Simulation summary

aluminum nitride (AlN), Zr incorporated on the Al sublattice adjacent to a missing Al atom, charge 0, spin 1, about Cs symmetry, nucleus: Al with 4 N at 1.87 to 1.89 Å, 1.89 Å from the atom with the most spin, mean of 2 alike; DD-PBE0 on HSE06 geometries; ²⁷Al quadrupolar coupling constant: 4.09 MHz; Voronoi atomic spin population ρ: 0.003 electrons
alpha-alumina, Cl incorporated on the O sublattice adjacent to Ga incorporated on the Al sublattice, charge +2, spin 1/2, about C1 symmetry, nucleus: Al with 5 O at 1.77 to 2.04 Å and 1 Cl at 2.27 Å, 2.01 Å from the atom with the most spin; PBEsol on HSE06 geometries; ²⁷Al quadrupolar coupling constant: 7.00 MHz; Voronoi atomic spin population ρ: -0.003 electrons